r²SCAN gives V36Rh17AlC18 (space group No. 187) a magnetization M of 0.00 Bohr magnetons per atom.

r²SCAN predicts that Ca2MgPd2 (space group No. 71) has a magnetization M of 0.00 Bohr magnetons per atom.

HSE06 predicts that Lu2TiO5 (space group Ama2) has a magnetization M of 0.00 Bohr magnetons per atom.

r2SCAN+rVV10 predicts that YAgTe2 (space group No. 12) has a magnetization M of 0.00 Bohr magnetons per atom.

r²SCAN predicts that Fe8Al (space group No. 148) has a magnetization M of 2.24 Bohr magnetons per atom.

BEEF-vdW gives Mg2Ag3Ga (space group P2/m) a magnetization M of 0.00 Bohr magnetons per atom.

r2SCAN+rVV10 predicts that K4CaI6 (space group No. 167) has a magnetization M of 0.00 Bohr magnetons per atom.

GGA-PBEsol gives YZrBi (space group I4/mmm) a magnetization M of 0.00 Bohr magnetons per atom.